PET-OMat-S (machine-learned potential) gives CoFe₃Ni₄Pt₄ [Pmm2] a G_Hill of 97.53 GPa, a Young's modulus (Voigt–Reuss–Hill average) of 225.8 GPa, a VRH Poisson's ratio of 0.158, a polycrystalline longitudinal sound velocity of 4.234 km/s, a transverse acoustic velocity vT in polycrystalline form of 2.700 km/s and a ΘD (elastic) of 377.3 K. PET-OMat-S (machine-learned potential) predicts that As₂Co₆La [P4/mmm] has a G_Hill of 47.45 GPa, a Young's modulus (Voigt–Reuss–Hill average) of 125.4 GPa, a C11 of 209.7 GPa, a C12 of 39.13 GPa, a C13 of 106.3 GPa and a C33 of 133.9 GPa. EAM (force field) predicts that CoNi₄Pd₃ [P4/mmm] has a G_Hill of 50.95 GPa, a Young's modulus (Voigt–Reuss–Hill average) of 137.6 GPa, a C11 of 234.9 GPa, a C12 of 90.73 GPa, a C13 of 137.7 GPa and a C33 of 179.5 GPa. MACE-MPA-0 (machine-learned potential) gives Ge₂Os₂Y [I4/mmm] a G_Hill of 58.35 GPa, a Young's modulus (Voigt–Reuss–Hill average) of 154.8 GPa, a C11 of 218.8 GPa, a C12 of 86.75 GPa, a C13 of 128.5 GPa and a C33 of 219.5 GPa. MACE-MPA-0 (machine-learned potential) predicts that V2Mn4GeSi [I4mm] has a G_Hill of 96.97 GPa, a Young's modulus (Voigt–Reuss–Hill average) of 250.3 GPa, a highest Gamma-point phonon wavenumber of the calculated cell of 316.2 cm⁻¹, a relative energy vs. the P4/mmm ordering with 100% heteroatomic pairs of 71.21 meV/atom, a VRH Poisson's ratio of 0.291 and a polycrystalline longitudinal sound velocity of 6.656 km/s. PET-OMAD-S (machine-learned potential) gives Mo₁₅Ti [Pm-3m] a G_Hill of 89.04 GPa, a Young's modulus (Voigt–Reuss–Hill average) of 238.6 GPa, a C11 of 411.4 GPa, a C12 of 165.9 GPa, a C44 of 71.66 GPa and a VRH Poisson's ratio of 0.340. MACE-MPA-0 (machine-learned potential) gives GeMn₄Ru [Cmmm] a G_Hill of 75.77 GPa, a Young's modulus (Voigt–Reuss–Hill average) of 194.6 GPa, a VRH Poisson's ratio of 0.284, a polycrystalline longitudinal sound velocity of 5.270 km/s, a transverse acoustic velocity vT in polycrystalline form of 2.893 km/s and a ΘD (elastic) of 419.1 K. PET-MAD-S 1.6 (machine-learned potential) predicts that Al₅As₄Sb [Imm2] has a G_Hill of 37.10 GPa, a Young's modulus (Voigt–Reuss–Hill average) of 93.11 GPa, a VRH Poisson's ratio of 0.255, a HV (empirical estimate) of 5.602 GPa, a polycrystalline longitudinal sound velocity of 5.429 km/s and a transverse acoustic velocity vT in polycrystalline form of 3.114 km/s.